DFT results

O/TiN(111) (1 ML in bulk-continuation N sites, 1/3 of the O present as OH), Cl atom (bonded to Ta; one of 4 alike) of intact adsorbed TaCl5, adsorption density 1.08 nm⁻² by r2SCAN+rVV10 (remark: an idealized termination; a bond of the surface opens) → internuclear distance of the chlorine-tantalum bond 2.32 Å, height above the topmost non-hydrogen atom of the adsorbate-free surface 3.2 Å